Calculated properties

crystal & system & theory & remark & energy change from the stoichiometric interface (relative to F2 at 0 K, uncorrected) [eV per F added] \\
\hline
a shorted capacitor of wurtzite Al0.67Sc0.33N (0001) between Mo(110) electrodes & 8 cation planes thick, ordered alloy with zigzag chains of the rarer cation, bcc Mo strained to fit the film, single domain, with 1/3 F added for each outermost cation at its top interface, polarized toward the top interface & r2SCAN+rVV10 & not checked against measurements; includes any change in the interface's reconstruction & -4.02 \\
a shorted capacitor of polar (Pca21) Hf0.5Zr0.5O2 (001) between Ta-ended TaN(111) electrodes & 8 cation planes thick, ordered alloy, rock-salt TaN strained to fit the film, abrupt single-domain model, polarization counted from cubic fluorite, with 1/2 F added for each outermost cation at its top interface, polarized toward the top interface & r2SCAN+rVV10 & not checked against measurements; an electrode reconstructed; an electrode reconstructed in the reference capacitor; includes any change in the interface's reconstruction & -4.38 \\